compound, space group, system, method, result
Ga2AuLa3, "P4/mmm, tetragonal", "biaxial ε_∥ = -0.75%, (001) plane", r2SCAN, lattice strain perpendicular to the (001) planes 1.027 %
CuZrSc4, "P4/mmm, tetragonal", -, SevenNet-l3i5 (machine-learned potential), formation energy per atom -0.1 eV/atom
LaPtAsO6, P312, -, PBEsol, theoretical E_g 2.4 eV
Cu3Pt, "Pm-3m, cubic", "ε_[110] = +3%, uniaxial", MEAM (force field), volume per atom 13 Å³ per atom
SiGe, "R3, rhombohedral", -, r2SCAN, volume per atom 20 Å³ per atom
AlZn2Sc3Mg3, "P-62m, hexagonal", at the lattice parameters of Mg3Y3Zn2Al, r2SCAN, basal-plane ρ_e-ph at 300 K 97.14 μΩ-cm; phonon-limited resistivity along the c axis at 300 K 23.41 μΩ-cm; electron-phonon coupling constant λ 0.379; electronic mean free path at T = 300 K 4.646 nm
Cd5HgS3Se3, "P3m1, trigonal", -, LDA, volume per atom 25 Å³ per atom
IrErSi3, "I4mm, tetragonal", -, HSE12s, "near-Fermi-level density of states (DOS, window half-width ≈ 0.2 eV) 0.891 states/eV per atom; spin polarisation near the Fermi level -74.88 %; maximum local spin moment 2.429 μB"
CoSe, P63/mmc, -, r2SCAN+rVV10, "near-Fermi-level density of states (DOS, window half-width ≈ 0.2 eV) 0.717 states/eV per atom; average Fermi velocity 3.400 10⁵ m/s"
PbZr2GeS6Se2, "Cm, monoclinic", external pressure of 1.5 GPa, PET-OMat-S+D3(BJ) (machine-learned potential), volume per atom 22 Å³ per atom
B2NP, "Pmc2_1, orthorhombic", "biaxial ε_∥ = -1.2%, (100) plane", r2SCAN, theoretical E_g 1.1 eV
Sn3PbGe2Si2, C2, -, PET-OMAD-S (machine-learned potential), polycrystalline transverse sound velocity 2.027 km s⁻¹; Debye temperature derived from elastic moduli 221.9 K
MgSnO2, I4mm, +1% biaxial strain in the (100) plane, HSE06+D3, unit cell dimension c 9.327 angstrom; ρ_calc 4.327 g/cm³; average nearest-neighbour interatomic distance 2.046 angstrom; shortest O–neighbor distance in the first coordination shell 2.006 angstrom; longest O–neighbour distance in the first coordination sphere 2.154 angstrom
AlSrNaH6, "F-43m, cubic", -, r2SCAN+D4, electron effective mass m* 0.53 m_e
Ga3Al4P7, R3m, -, OFR2, theoretical E_g 1.6 eV
AlZnAgSc, "F-43m, cubic", "(001) biaxial strain, ε_∥ = +3%, ε_⊥ = 0", HSE06, "average Fermi velocity 8.662 10⁵ m/s; energy difference ΔE with respect to the unstrained lattice 17.37 meV per atom; average in-plane normal stress (+ tensile, − compressive) 4.952 GPa"